Calculated properties

According to r2SCAN meta-GGA, Au1 Se2 Sn1 (R-3m, No. 166) has a modulus of rigidity of 23.8 GPa, a Young's modulus of 64.7 GPa, a Poisson's coefficient ν of 0.36, a density ρ of 8.64 g/cm3, a K of 77.1 GPa and a universal anisotropy index A^U of 0.13.
According to r²SCAN+rVV10, Br12 La7 Tc1 (R-3, No. 148) has an electron DOS mass m_de of 2.1 m_e, an effective conduction band density of states (300 K) of 7.4e+19 per cm³, an E(next same-spin CB) − E(lowest CB) of 0.10 eV, a hole effective mass of 0.64 m_e, a valence-band density-of-states effective mass of 2.6 m_e and an effective density of states for holes at T = 300 K of 1.1e+20 per cm³.
According to r2SCAN meta-GGA, Cu4 Pd4 Zn1 (I4/mmm, No. 139) has a shortest Pd–Zn bond length of 2.51 angstrom and a shortest Cu–Cu distance of 2.58 angstrom.
At the r2SCAN meta-GGA level, In3 Mg6 Zn1 (P21/m, No. 11) shows an EFG V_zz (Zn) of 1.30 ×10²¹ V/m², a η_Q(Zn) of 0.81, an absolute value of the nuclear quadrupole coupling constant of zinc of 3.83 MHz and a highest-frequency Zn NQR line of 1.05 MHz.
According to r2SCAN meta-GGA, Al1 Co2 W1 (P4/mmm, No. 123) has a computed SOC-corrected band gap of 0.00 eV.
According to r²SCAN+rVV10, I2 O1 Ta1 (C2/m, No. 12) has a B/G ratio of 1.50, a speed of longitudinal sound waves of 3.45 km/s, a shear wave velocity of 2.05 km/s, a mean sound speed of 2.27 km/s, a Debye characteristic temperature of 226 K and a minimum lattice thermal conductivity κ_min of 0.47 W/(m K).
According to r2SCAN meta-GGA, Hf4 Mn1 Sb2 Zr1 (I4/mcm, No. 140) has a total DOS at the Fermi energy calculated with SOC of 0.71 per eV per atom.
According to r2SCAN meta-GGA, Ni3Cu2Al (P-3m1) has a ⟨V_Bader⟩(Ni) of 12.7 Å^3, a ⟨V_Bader⟩(Cu) of 11.6 Å^3 and a ⟨V_Bader⟩(Al) of 5.4 Å^3.
According to r2SCAN meta-GGA, As1 Ca1 Rh1 (I4/mmm, No. 139) has an EFG V_zz (As) of 1.27 ×10²¹ V/m², a η_Q(As) of 0.00, an absolute value of the nuclear quadrupole coupling constant of arsenic of 9.57 MHz and a highest-frequency As NQR line of 4.79 MHz.
According to r2SCAN meta-GGA, Cu1 Ni1 Sc2 (P4/mmm, No. 123) has a real part of the relative permittivity at 633 nm of -0.33 and an ε_2 at 633 nm of 7.6.
According to r2SCAN meta-GGA, Fe3 Ge1 V2 (P63/mmc, No. 194) has a V 3d orbital occupancy per atom of 3.9, an occupied V 3d band center relative to the Fermi level of -1.75 eV, a Fe 3d orbital occupancy per atom of 6.8, an occupied Fe 3d band center relative to the Fermi level of -2.80 eV, a Ge 4s orbital occupancy per atom of 1.4 and an occupied Ge 4s band center relative to the Fermi level of -9.97 eV.
At the r²SCAN+rVV10 level, Bi3 Ca1 Rh1 (Amm2, No. 38) shows an energy width ΔE of the hyperbolic window of 0.00 eV and an average interband dielectric loss factor ε″ over the 800–2500 nm band of 37.
According to r2SCAN meta-GGA, Mg1 Sr1 Y2 (P4mm, No. 99) has a total magnetic moment per atom of 0.00 μB per atom.
According to r2SCAN meta-GGA, Sr2YRuO6 (P21/c) has a ΔE to next VB (same spin) of 0.15 eV.
At the r2SCAN meta-GGA level, CaIr2Ge2 (P4/nmm) shows a real part of the relative permittivity at 633 nm of -5.8 and an ε_2 at 633 nm of 17.
According to HSE06 hybrid DFT, K1 Na1 O2 Tl2 (Cm, No. 8) has a computed E_g of 1.71 eV.